Calculated properties

r²SCAN gives a Ga atom (bonded to 4 O; 3.39 Å from the defect) at an O vacancy (charge +2; the missing O was bonded to 2 In and 1 Ga; nearest metals In at 1.9 Å, In at 2.5 Å, Ga at 2.7 Å, Ga at 3.4 Å and In at 3.8 Å) in low-density amorphous InGaZnO₄ (4.75 g/cm³) (remark: not checked against measurements; a learned potential made the glass; without the cell's charged background, about 0.2 eV higher per unit of positive charge; with the core hole its sign may differ) an initial-state Ga 1s binding-energy shift (relative to its element's mean in the defect-free film) of -0.26 eV and an initial-state Ga 1s binding-energy shift (relative to the same atom without the defect) of -0.08 eV.